Simulation summary

formula; space group; functional; formation energy per atom [eV atom⁻¹]
CuBaSi; P2₁3; r²SCAN; -0.35
ZnCaLi₂; Fm-3m; r²SCAN; -0.03
SnBa₃N; Pnma; r2SCAN+rVV10; -0.74
InCoRh₂; Fm-3m; r²SCAN; -0.16
LuPt2Zn3; P6/mmm; r²SCAN; -0.77
La₂CsTe₃; P-3m1; BEEF-vdW; -1.53
Ti₇Cd₅PbO₂₀; P1; r²SCAN; -2.54
K2ZnH4; Pnma; rev-vdW-DF2; -0.29